Calculated properties

formula	space group	theory	Drude plasma frequency [eV]	RMS Fermi velocity [×10⁵ m/s]	λ × ρ0 [×10⁻¹⁶ Ω m²]	minimum plasma frequency [eV]	largest intraband plasma frequency [eV]	ρ0λ along the best axis [×10⁻¹⁶ Ω m²]
BaAuZnGa2	I-4m2	r²SCAN	4.86	6.05	14.4	4.65	4.96	13.0
Sr3Ag2In3	Cmcm	r²SCAN	2.89	3.82	25.2	2.14	3.43	19.2
BiSc7P5	Cmcm, orthorhombic	r²SCAN	2.19	3.53	38.3	1.14	2.71	25.1
Bi4PdRhBa2	Amm2, orthorhombic	r2SCAN+rVV10	2.94	4.98	31.7	1.93	3.92	20.1
Rh3NiY2	R-3m, rhombohedral	r²SCAN	3.42	3.44	15.7	3.40	3.44	15.3
Y3RuPt2	Cmmm	r²SCAN	4.58	5.97	15.1	4.14	5.21	11.0
Sn3Ir2NiLa3	P-62m, hexagonal	r²SCAN	2.93	4.13	26.1	2.36	3.81	16.6
Sn2AgCa	Cmcm, orthorhombic	r²SCAN	4.79	9.13	20.4	2.36	5.92	13.6